DFT results

amorphous gallium-zinc oxide (1:1 Ga:Zn), O atom (bonded to 1 Ga and 2 Zn; to 1 Ga and 3 Zn without the defect; 2.85 Å from the defect) at interstitial H (charge -1; as H on metal; nearest metals Zn at 1.7 Å, Zn at 1.8 Å, Zn at 2.3 Å, Zn at 2.4 Å and Zn at 2.7 Å) by HSE06 on r2SCAN geometries (remark: such values missed their lab check; a learned potential made the glass; usually not the lowest form at this charge; includes a lasting rearrangement of the glass) → ¹⁷O quadrupolar coupling constant C_Q -3.73 MHz
amorphous In-Ga oxide (In:Ga = 2:1), O atom (bonded to 2 In and 2 Ga at 1.85 to 2.29 Å), defect-free, quenched sample 8 by r2SCAN (remark: such values missed their lab check; a learned potential made the glass) → ¹⁷O quadrupolar coupling constant C_Q -2.36 MHz, EFG tensor asymmetry 0.55
amorphous gallium-zinc oxide (2:1 Ga:Zn), O atom (bonded to 1 Ga and 2 Zn; 2.39 Å from the defect) at an O vacancy holding one H (charge -1; as H on metal; the missing O was bonded to 2 Ga and 2 Zn; nearest metals Ga at 1.6 Å, Ga at 2.1 Å, Zn at 2.4 Å, Zn at 3.3 Å and Zn at 3.4 Å) by r2SCAN (remark: such values missed their lab check; a learned potential made the glass; metals trap two of the electrons; includes a lasting rearrangement of the glass) → ¹⁷O quadrupolar coupling constant C_Q 6.15 MHz, EFG tensor asymmetry 0.40
amorphous gallium-zinc oxide (5:1 Ga:Zn), O atom (bonded to 2 Ga and 1 Zn; 3.22 Å from the defect) at interstitial H (charge -1; as a hydroxyl; nearest metals Ga at 2.5 Å, Ga at 2.8 Å, Ga at 2.8 Å, Ga at 2.8 Å and Zn at 3.2 Å) by r2SCAN (remark: such values missed their lab check; a learned potential made the glass; metals trap two of the electrons) → ¹⁷O quadrupolar coupling constant C_Q 4.35 MHz, EFG tensor asymmetry 0.62